DFT results

Calculations on As1 Ca3 Li1 Mg3 Na2 Sb2 Te3 (P31m, no. 157) with TASK yield a calculated difference between the minimum direct gap and the fundamental gap with the TASK functional of 0.36 eV.
With TASK, we obtain for hexagonal diamond Si (P6_3/mmc, no. 194) a calculated difference between the minimum direct gap and the fundamental gap with the TASK functional of 0.95 eV.
With TASK, we obtain for Mg1 O2 Zn1 (Pmc2_1, no. 26) a calculated difference between the minimum direct gap and the fundamental gap with the TASK functional of 0.00 eV.
Calculations on As1 Ga1 Se1 Si1 (R3m, no. 160) with TASK yield a calculated difference between the minimum direct gap and the fundamental gap with the TASK functional of 0.96 eV.
With TASK, we obtain for LaNb7O19 (P321) a calculated difference between the minimum direct gap and the fundamental gap with the TASK functional of 0.28 eV.
With TASK, we obtain for Li1 O2 Rh1 (Fd-3m, no. 227) a calculated difference between the minimum direct gap and the fundamental gap with the TASK functional of 0.00 eV.
With TASK, we obtain for F6 Th1 Zn1 (R-3m, no. 166) a calculated difference between the minimum direct gap and the fundamental gap with the TASK functional of 0.04 eV.
Calculations on Ge1 Sb1 Se1 (Pnna, no. 52) with TASK yield a calculated difference between the minimum direct gap and the fundamental gap with the TASK functional of 0.03 eV.